formula; space group; functional; remark; highest-frequency Γ mode without LO–TO splitting [cm^-1]
Mg4ZnO5; Immm; MACE-MPA-0 (machine-learned potential); without LO-TO splitting; 564
In2GaP2Sb; No. 156; PBE; without LO-TO splitting; 310
InGaS2; No. 186; PBE+D3(BJ); without LO-TO splitting; 329
TaSiC2; R3m; PET-MAD-S 1.6 (machine-learned potential); without LO-TO splitting; 785